{"formula": "Ti2NbN3", "sg": "Immm", "xc": "PET-MAD-S 1.6 (machine-learned potential)", "bulk modulus K [GPa]": 265}
{"formula": "orthorhombic Sr4MgZn3Ge4", "sg": "Imm2", "xc": "DFT (r2SCAN)", "a [Å]": 4.410, "cell length b [Å]": 17.88, "unit cell dimension c [Å]": 7.661, "density [g/cm³]": 4.737, "mean nearest-neighbour distance [Å]": 2.799}
{"formula": "tetragonal W2NbGe2", "sg": "P4/mbm", "xc": "hybrid DFT (HSE06)", "remark": "doubtful: it includes the strain energy of another functional's geometry", "formation energy from the elements [eV atom⁻¹]": 0.17}
{"formula": "La3Cu2Sn4", "sg": "C2/m", "xc": "DFT (PBEsol)", "bulk modulus K [GPa]": 69}
{"formula": "Ti2Mn2VNiAl2", "sg": "P-4m2", "xc": "DFT (r2SCAN)", "calculated band-gap energy [eV]": 0.00}
{"formula": "orthorhombic Nb2Mn3Al", "sg": "Cmmm", "xc": "DFT (r2SCAN)", "calculated band-gap energy [eV]": 0.00}
{"formula": "rhombohedral MgCd4SSe4", "sg": "R3m", "xc": "DFT (r2SCAN)", "density [g/cm³]": 4.938, "mean nearest-neighbour distance [Å]": 2.597, "a [Å]": 4.276, "unit cell dimension c [Å]": 52.36, "Cd-site bond length averaged over the 4 nearest neighbours [Å]": 2.628}
{"formula": "monoclinic As2Te5", "sg": "C2/m", "xc": "optB88-vdW", "calculated band-gap energy [eV]": 0.00}
{"formula": "monoclinic FePt2Pd6", "sg": "C2/m", "case": "+4.5% shear, axes [001] and [010]", "xc": "DFT (PBEsol)", "electronic DOS in a window of about ±0.2 eV centered on the Fermi energy [states/eV per atom]": 1.093, "DOS spin polarization near EF [%]": -7.78, "largest atomic spin magnetic moment [μ_B]": 3.335, "E_strain [meV/atom]": 9.512, "shear stress component [GPa]": 4.712}
{"formula": "monoclinic HgMg2Zn2SeTe4", "sg": "Cm", "xc": "DFT (r2SCAN)", "shortest Mg–neighbor distance in the first coordination shell [Å]": 2.557, "d_max from Mg to its first coordination shell [Å]": 2.789}
{"formula": "HfZrTi2Se8", "case": "2D sheet, uniaxial strain of +1% in the sheet plane, transverse to the shortest primitive vector", "xc": "N12-SX", "calculated band-gap energy [eV]": 0.63}
{"formula": "tetragonal Ni6AlTe2", "sg": "I4mm", "xc": "PET-OMat-S (machine-learned potential)", "formation energy from the elements [eV atom⁻¹]": -0.29}